DFT results

Task: estimate the HSE06 hybrid DFT result for Ag_Zr in ZrHfO4 [P21] (ordered alloy).
Answer: closest silver–oxygen distance, charge state +1 1.98 angstrom, Ag displacement from the ideal lattice site, charge state +1 0.26 angstrom, closest silver–oxygen distance, charge state -1 1.99 angstrom, Ag displacement from the ideal lattice site, charge state -1 0.24 angstrom, closest silver–oxygen distance, charge state -2 2.08 angstrom and Ag displacement from the ideal lattice site, charge state -2 0.21 angstrom